DFT results

Formula; Case; Theory; Remark; Smallest bonded O–Hf distance [Å]; Longest O–Hf bond length [Å]; Length of the O-Ta bond to the adsorbed species [Å]
clean m-HfO2(-111); "surface O atom (bonded to 2 Hf, and to Ta of the adsorbate; 0.1 Å above the adsorbate-free surface's top heavy atom) beside reacted TaF5 (split into F4Ta (on Hf and O) and F (on Hf)), at a coverage of 0.76/nm²"; r2SCAN+rVV10; other products may be lower; 2.10; 2.24; 1.91